DFT results

At the DFT (r2SCAN) level, the ($\mathrm{Ge_{Si}}$–$\mathrm{P_{Si}}$) defect complex in β-silicon nitride [No. 176] (charge +1, C1 symmetry) shows a mean distance from P to 4 N neighbours (for the defect's P) of 1.656 Å and a net spin moment of 0 μB.